Compound & Case & Method & Remark & Ground-state Bader charge of Mo [e] & Mo Bader charge (core-hole state, incl. hole charge) [e] & max–min spread in initial-state Mo 3d5/2 chemical shifts among like atoms [eV] \\
\hline
clean (110) surface of molybdenum & surface Mo atom (bonded to 10 Mo, and to S of the adsorbate; level with the adsorbate-free surface's top heavy atom; one of 2 alike) beside intact adsorbed BuSH, surface concentration Γ = 0.89 nm⁻² & r²SCAN on r²SCAN+rVV10 geometries & at best metastable, as a reacted form is lower & 0.12 & -0.32 & 0.06 \\